DFT results

Calculations on a Pt interstitial (Pt_i) in 2H-molybdenum ditelluride with r²SCAN+rVV10 with HSE06 band edges (remark: a lower state may be missing; a further charge may be stable) yield an only stable charge state q of 0.00 e.
Calculations on Te on Se's site in monoclinic As2Se3 [P21/c] (on the 4e site with 2 As neighbours at a mean 2.45 Å) with DFT-HSE06 (remark: a further charge may be stable) yield an only stable charge state q of 0.00 e.
With r²SCAN+rVV10 with HSE06 band edges, we obtain for Gd replacing Bi (Gd_Bi) in rhombohedral bismuth telluride [R-3m] (remark: this method missed its lab check) an only stable charge state q of 0.00 e.
With DD-RSH-CAM, we obtain for Cd replacing Zn (Cd_Zn) in ordered Mg0.25Zn0.75Se [P-43m] (chemically ordered alloy) an only stable charge state q of 0.00 e.
With r²SCAN with HSE06 band edges, we obtain for Ga on In's site in InAl3P4 [P-43m] (an ordered alloy) an only stable charge state q of 0.00 e.
With r²SCAN+rVV10 with HSE06 band edges, we obtain for Se replacing Te (Se_Te) in ordered Mg0.75Cd0.25Te [P-43m] (chemically ordered alloy) an only stable charge state q of 0.00 e.
Calculations on Te replacing Se (Te_Se) in 2H-molybdenum diselenide with DFT-HSE06 yield an only stable charge state q of 0.00 e.
Calculations on Er on In's site in In3AlAs4 [P-43m] (an ordered alloy) with DFT-HSE06 yield an only stable charge state q of 0.00 e.
With DFT-HSE06, we obtain for an Ar interstitial (Ar_i) in wurtzite cadmium sulphide [P6_3mc] (remark: a lower state may be missing; this method missed its lab check) an only stable charge state q of 0.00 e.
Calculations on Er replacing Al (Er_Al) in ordered Ga0.75Al0.25P [P-43m] (chemically ordered alloy) with DFT-HSE06 yield an only stable charge state q of 0.00 e.
With DD-RSH-CAM, we obtain for Y replacing Al (Y_Al) in ordered Ga0.5Al0.5Sb [P-4m2] (chemically ordered alloy) an only stable charge state q of 0.00 e.
Calculations on Sc replacing Ga (Sc_Ga) in luzonite Ga0.75Al0.25As [P-43m] (chemically ordered alloy) with r²SCAN with HSE06 band edges yield an only stable charge state q of 0.00 e.
Calculations on Sr replacing Ba (Sr_Ba) in tetragonal BTO with DFT-HSE06 (remark: the perfect host is probably unstable at 0 K; a further charge may be stable) yield an only stable charge state q of 0.00 e.
Calculations on As on Sb's site in BiSbTe3 [P2/m] (an ordered alloy) with DD-RSH-CAM (remark: this method missed its lab check) yield an only stable charge state q of 0.00 e.
With r²SCAN with HSE06 band edges, we obtain for La replacing Ga (La_Ga) in ordered Ga0.875Al0.125As [F-43m] (alloy with ordered site occupancy, 4a crystallographic site with 4 adjacent arsenic atoms, 2.46 Å away on average) an only stable charge state q of 0.00 e.
Calculations on In replacing Ga (In_Ga) in ordered Ga0.25Al0.75P [P-43m] (chemically ordered alloy) with DFT-HSE06 yield an only stable charge state q of 0.00 e.